First-principles data

Sc4Sb3As (Cmmm) by DFT-r2SCAN => unscreened plasma frequency 2.32 eV, RMS Fermi velocity 5.96 ×10⁵ m/s, ρλ 56.4 ×10⁻¹⁶ Ω m², lowest plasma frequency ωp 2.15 eV, Drude plasma energy (maximum over directions) 2.55 eV, electrical resistivity times electron mean free path (ρ·λ) for transport along the best axis 47.0 ×10⁻¹⁶ Ω m²
MnSO₃·3H₂O (P2₁2₁2₁, No. 19) by r2SCAN+U+rVV10 => Pugh's ratio B/G 2.22, longitudinal speed of sound 5.57 km s⁻¹, transverse wave speed cT 2.95 km s⁻¹, average elastic wave velocity vm 3.30 km s⁻¹, characteristic Debye temperature Θ 471 K, minimum phonon thermal conductivity 1.5 W m-1 K-1